formula & case & method & remark & oxygen-17 quadrupolar coupling C_Q [MHz] \\
\hline
amorphous InGaZnO4 & O atom (bonded to 1 In, 1 Ga and 1 Zn; 3.71 Å from the defect) at interstitial H (charge +1; as a hydroxyl; nearest metals Ga at 2.3 Å, Zn at 2.4 Å, Zn at 2.6 Å, In at 2.8 Å and In at 2.8 Å) & HSE06 on r2SCAN geometries & such values missed their lab check; a learned potential made the glass; includes a lasting rearrangement of the glass & 5.83 \\